Simulation summary

bare cubic TaN(100), distorted, (ethylcyclopentadienyl)(pyrrolyl)ruthenium adsorbed, 1.54 nm² supercell; r2SCAN+rVV10 (remark: a structure isn't fully relaxed; the adsorbed molecule has a nearly broken bond; the ideal slab's distortion is peculiar to this cell); closest approach of the molecule's N to any surface Ta atom: 2.24 Å; closest approach of the molecule's Ru to any surface N atom: 2.07 Å; largest Ru-C bond stretch on adsorption: 93 %; q_Bader of the adsorbed molecule: -0.60 e